Calculations on Mg3Rh2Pd in P4/mmm, no. 123 with DFT-r2SCAN yield a rhodium electric field gradient (V_zz) of 0.38 ×10²¹ V/m², an EFG asymmetry parameter η at the Rh site of 0.00, a palladium electric field gradient (V_zz) of -3.52 ×10²¹ V/m², an EFG asymmetry parameter η at the Pd site of 0.00, an absolute value of eQV_zz/h at the palladium nucleus of 56.1 MHz and a maximum palladium nuclear quadrupole resonance (NQR) frequency of 16.8 MHz.
With DFT-r2SCAN, we obtain for CaAg2Sn in Pmmn, no. 59 a calcium electric field gradient (V_zz) of -0.71 ×10²¹ V/m², an EFG asymmetry parameter η at the Ca site of 0.97, an absolute value of eQV_zz/h at the calcium nucleus of 0.701 MHz, a maximum calcium nuclear quadrupole resonance (NQR) frequency of 0.135 MHz, a silver electric field gradient (V_zz) of 10.7 ×10²¹ V/m² and an EFG asymmetry parameter η at the Ag site of 0.16.
Calculations on SrCoGe2 in Cmcm with DFT-r2SCAN yield a strontium electric field gradient (V_zz) of 1.77 ×10²¹ V/m², an EFG asymmetry parameter η at the Sr site of 0.48, an absolute value of eQV_zz/h at the strontium nucleus of 13.0 MHz, a maximum strontium nuclear quadrupole resonance (NQR) frequency of 2.13 MHz, a cobalt electric field gradient (V_zz) of 1.44 ×10²¹ V/m² and an EFG asymmetry parameter η at the Co site of 0.15.
With DFT-r2SCAN, we obtain for Y2Cu2Si3 in Cmcm, no. 63 a copper electric field gradient (V_zz) of -1.82 ×10²¹ V/m², an EFG asymmetry parameter η at the Cu site of 0.38, an absolute value of eQV_zz/h at the copper nucleus of 9.71 MHz and a maximum copper nuclear quadrupole resonance (NQR) frequency of 4.97 MHz.
With r2SCAN+rVV10, we obtain for Ca2PbCl6 in P-31m, no. 162 a calcium electric field gradient (V_zz) of 0.52 ×10²¹ V/m², an EFG asymmetry parameter η at the Ca site of 0.00, an absolute value of eQV_zz/h at the calcium nucleus of 0.508 MHz, a maximum calcium nuclear quadrupole resonance (NQR) frequency of 0.109 MHz, a lead electric field gradient (V_zz) of 2.40 ×10²¹ V/m² and an EFG asymmetry parameter η at the Pb site of 0.00.
Calculations on Cs3K3HgF8 in R-3m with DFT-r2SCAN yield a cesium electric field gradient (V_zz) of -12.8 ×10²¹ V/m², an EFG asymmetry parameter η at the Cs site of 0.34, an absolute value of eQV_zz/h at the cesium nucleus of 1.06 MHz, a maximum cesium nuclear quadrupole resonance (NQR) frequency of 0.225 MHz, a potassium electric field gradient (V_zz) of 2.26 ×10²¹ V/m² and an EFG asymmetry parameter η at the K site of 0.37.
With r2SCAN+rVV10, we obtain for Tl2CaNb2O7 in C2/m a niobium electric field gradient (V_zz) of -9.44 ×10²¹ V/m², an EFG asymmetry parameter η at the Nb site of 0.13, an absolute value of eQV_zz/h at the niobium nucleus of 73.1 MHz and a maximum niobium nuclear quadrupole resonance (NQR) frequency of 12.2 MHz.
Calculations on K3La2BiTe6 in C2/m, no. 12 with r2SCAN+rVV10 yield a lanthanum electric field gradient (V_zz) of 2.11 ×10²¹ V/m², an EFG asymmetry parameter η at the La site of 0.03, an absolute value of eQV_zz/h at the lanthanum nucleus of 10.5 MHz, a maximum lanthanum nuclear quadrupole resonance (NQR) frequency of 2.26 MHz, a bismuth electric field gradient (V_zz) of -8.00 ×10²¹ V/m² and an EFG asymmetry parameter η at the Bi site of 0.03.
With r2SCAN+rVV10, we obtain for C14H13NO4 in Pc a nitrogen electric field gradient (V_zz) of -6.92 ×10²¹ V/m², an EFG asymmetry parameter η at the N site of 0.15, an absolute value of eQV_zz/h at the nitrogen nucleus of 3.42 MHz and a maximum nitrogen nuclear quadrupole resonance (NQR) frequency of 2.69 MHz.
With r2SCAN+rVV10, we obtain for NH4Sn(SO4)F in P21/c a nitrogen electric field gradient (V_zz) of 0.27 ×10²¹ V/m², an EFG asymmetry parameter η at the N site of 0.71, an absolute value of eQV_zz/h at the nitrogen nucleus of 0.132 MHz, a maximum nitrogen nuclear quadrupole resonance (NQR) frequency of 0.123 MHz, a tin electric field gradient (V_zz) of -25.3 ×10²¹ V/m² and an EFG asymmetry parameter η at the Sn site of 0.11.
With DFT-r2SCAN, we obtain for RbAcNb2O7 in P4/mmm a rubidium electric field gradient (V_zz) of 1.83 ×10²¹ V/m², an EFG asymmetry parameter η at the Rb site of 0.00, an absolute value of eQV_zz/h at the rubidium nucleus of 5.90 MHz, a maximum rubidium nuclear quadrupole resonance (NQR) frequency of 2.95 MHz, an actinium electric field gradient (V_zz) of 9.69 ×10²¹ V/m² and an EFG asymmetry parameter η at the Ac site of 0.00.
Calculations on Cs2BeSnSe4 in Fddd, no. 70 with r2SCAN+rVV10 yield a cesium electric field gradient (V_zz) of 6.26 ×10²¹ V/m², an EFG asymmetry parameter η at the Cs site of 0.05, an absolute value of eQV_zz/h at the cesium nucleus of 0.519 MHz, a maximum cesium nuclear quadrupole resonance (NQR) frequency of 0.111 MHz, a beryllium electric field gradient (V_zz) of -0.053 ×10²¹ V/m² and an EFG asymmetry parameter η at the Be site of 0.79.